methylated amorphous SiO2 (a model of SiOCH), with 2.8 Si-CH3 and 1.4 OH per nm², H2 adsorbed on a full inhibitor layer of HCOOH (bound by HCOOH + OH* → CHO2* + H2O; 1.4 per nm²), 1.45 nm² cell by r2SCAN+rVV10 (remark: one patch of a glass that a learned potential made; the slab may have a lower form) -> d(H_ads–O_surf), shortest 2.98 Å, adsorbate net charge from Bader analysis 0.00 e
model of the native oxide film on cobalt, wurtzite CoO(0001) with bridging OH at a surface density of 5.7 nm⁻², H2 adsorbed on a full inhibitor layer of acetylacetone (enol) (bound by Hacac + OH* → C5H7O2* + H2O; 2.8 per nm²), simulation cell cross-section 1.40 nm² by r2SCAN+rVV10 -> d(H_ads–O_surf), shortest 2.51 Å, adsorbate net charge from Bader analysis -0.01 e
disordered RuO2 layer on Ru(0001), with 3.8 OH per nm² (a model of ruthenium's native oxide), bis(ethylcyclopentadienyl)ruthenium adsorbed on a full inhibitor layer of (dimethylamino)trimethylsilane (bound by SiMe3(NMe2) + H* → SiC3H9* + C2H7N; 2.5 per nm²), less one molecule per cell,, 1.57 nm² cell by r2SCAN+rVV10 (remark: one patch of a glass that a learned potential made) -> d(H_ads–O_surf), shortest 2.06 Å, Δz of the precursor's Ru from the undisturbed layer's top heavy atom, positive above it 1.2 Å, adsorbate net charge from Bader analysis 0.26 e
amorphous Si3N4 with 4.3 NH2 and 4.3 NH per nm², H2 adsorbed on a full inhibitor layer of acetylacetone (enol) (bound by Hacac + NH2* → C5H7O2* + NH3; 3.4 per nm²), 1.16 nm² cell by r2SCAN+rVV10 (remark: one patch of a glass that a learned potential made; the slab has a lower form) -> d(H_ads–O_surf), shortest 2.57 Å, adsorbate net charge from Bader analysis 0.00 e
Cu2O(100) with 5.6 bridging OH per nm² (a model of copper's native oxide), tricarbonyl(trimethylenemethane)ruthenium adsorbed on a full inhibitor layer of ethanol (bound by EtOH + OH* → C2H5O* + H2O; 5.6 per nm²), less one molecule per cell,, 1.43 nm² cell by r2SCAN+rVV10 -> d(H_ads–O_surf), shortest 2.44 Å, Δz of the precursor's Ru from the undisturbed layer's top heavy atom, positive above it 2.8 Å, adsorbate net charge from Bader analysis -0.01 e